Computed values

compound & symmetry & system & method & remark & result & measured \\
\hline
ordered In0.25Ga0.75P & Amm2, #38 & substitutional Mg impurity at the In site, 1 out of 4 & DFT-PBEsol & - & substitution energy 0.2 eV & - \\
Al1 Cr1(1 0 1) surface & P4/nmm, #129 & film 10.6 angstroms in thickness & HSEsol & doubtful: it includes the strain energy of another functional's geometry & surface energy 2.7 J/m² & - \\
Au1 Na1 Se2(0 1 0) surface & P2_1/c, #14 & film 16.7 angstroms in thickness & vdW-DF-cx & doubtful: it includes the strain energy of another functional's geometry & surface energy 0.9 J/m² & - \\
Ta1 W5 & C2/m, #12 & neutral W-on-Ta antisite defect, 36-atom supercell, Ta-rich conditions & DFT-HSE06 & doubtful: it includes the strain energy of another functional's geometry & formation energy 0.5 eV & - \\
YVGe & P4/nmm & - & PBEsol+DMFT & - & largest lasting moment of a d shell in the paramagnet 0.356 μB; largest instantaneous moment of a d shell 1.947 μB; mass enhancement of the quasiparticles 1.149 & - \\
Ca1 Ge1 Zn1(11-20) surface & P-6m2, #187 & film 4.2 angstroms in thickness & DFT-r2SCAN & - & density of states within about 0.2 eV of the Fermi level 0.330 states/eV per atom & - \\
Cu4 Hf1 Zn4 & I4/mmm, #139 & substitutional Ga impurity at the Zn site, 1 out of 12 & DFT-PBEsol & - & density of states within about 0.4 eV of the Fermi level 0.344 states/eV per atom & - \\
MnGaGe & P4/nmm & Ni substituting for Ge, 1 in 8 & DFT-PBEsol & - & density of states within about 0.4 eV of the Fermi level 0.463 states/eV per atom; spin polarisation near the Fermi level -17.46 %; net spin moment of the cell 15.23 μB; largest spin moment on one atom 2.049 μB & - \\
O2 Ti5(0 0 1) surface & C2/c, #15 & film 10.7 angstroms in thickness & r2SCAN+rVV10 & doubtful: it includes the strain energy of another functional's geometry & surface energy 2.5 J/m² & - \\
Cu1 In1 La1 & P-62m, #189 & - & DFT-PBEsol & - & elastic constant C33 100.7 GPa; elastic constant C44 45.52 GPa; Poisson's ratio (Hill average) 0.324; longitudinal speed of sound in a polycrystal 3.675 km/s; transverse speed of sound in a polycrystal 1.874 km/s; elastic Debye temperature 221.2 K & - \\
Ag1 Pt8(0001) surface & P-31m, #162 & film 13.6 angstroms in thickness & r2SCAN+rVV10 & - & computed band gap 0.0 eV & - \\
Co1 Mn1 Te2 & P-4m2, #115 & atomically thin sheet, 1-layer slab & rVV10+SOC & doubtful: the cells may be in different spin or electronic states, so their differences needn't come from the stated change & work function 4.5 eV & - \\
Y3RhAlIn2Ge2 & Ama2 & - & DFT-r2SCAN & - & formation energy -0.9 eV per atom & - \\
ordered InTe0.5Se0.5 & R-3m, #166 & substitutional P impurity at the Se site, 1 out of 7 & DFT-HSE06 & doubtful: it includes the strain energy of another functional's geometry & substitution energy 0.6 eV & - \\
H4 K2 Mg1(0 0 1) surface & I4/mmm, #139 & film 13.4 angstroms in thickness & HSEsol & - & computed smallest direct gap 3.565 eV & - \\
SrHN & Pnma & (010) surface, 9.7 Å film & vdW-DF-cx & doubtful: it includes the strain energy of another functional's geometry & surface energy 0.9 J/m² & - \\
Cu1 Hf1 N1 S1 & R-3m, #166 & substitutional I impurity at the S site, 1 out of 8 & MACE-MPA-0 (machine-learned potential) & - & substitution energy 1.3 eV & - \\
Co1 Fe1 & Pmma, #51 & - & DFT-r2SCAN & - & density of states within about 0.4 eV of the Fermi level 0.959 states/eV per atom; spin polarisation near the Fermi level -73.85 %; largest spin moment on one atom 2.644 μB & Co1 Fe1 (Pm-3m): ordered moment = 2.9 μB (for Fe) \\
Ba1 Pd2 Sb2 & - & slab model of the (100) surface, thickness ~7 Å, Ni replacing the outermost Pd atoms & vdW-DF3-opt1 & - & work function 3.8 eV & - \\
C4 Nb4 Ti1 & I4/m, #87 & neutral Nb-on-Ti antisite defect, supercell size: 36 atoms, reference: pure elements & DFT-PBEsol & - & formation energy 0.6 eV & - \\
Nb4VIr5 & P4/mmm & (110) surface, 4.0 Å film & DFT-HSE06 & doubtful & density of states within about 0.2 eV of the Fermi level 0.779 states/eV per atom & - \\
Hf1 Ru3 Zr2 & P4/mmm, #123 & substitutional W impurity at the Hf site, 1 out of 4 & DFT-r2SCAN & - & density of states within about 0.4 eV of the Fermi level 0.524 states/eV per atom & - \\
Ag6 Mg5 Y1(0 0 1) surface & P2/m, #10 & film 14.2 angstroms in thickness & DFT-PBEsol & - & density of states within about 0.2 eV of the Fermi level 0.415 states/eV per atom & - \\
Mg2 Rh2 Si1 & P4/mbm, #127 & - & DFT-r2SCAN & - & formation energy -0.7 eV per atom & - \\